Q: What does HSE06 ΔSCF on r²SCAN+rVV10 geometries give for a surface Zn atom (bonded to 4 O; 1.3 Å below the adsorbate-free surface's top heavy atom; one of 3 alike) beside intact adsorbed Mo(CO)6 on hydroxylated (0001) surface of wurtzite ZnO with 5.6 bridging OH groups per nm² (adsorbed at an areal density of 0.92/nm²) (remark: its lab check passed, but had no case like this; the slab has an unscreened polarization field; the slab's own field lowers the top's lines by roughly 0.2 eV against the substrate's; its calibration, in a metal, may not carry over; a bond of the surface opens)?
A: The core-level Zn 2p3/2 binding energy (from the vacuum level of the adsorbate-free surface, calibrated to one measured line) is 1024.49 eV.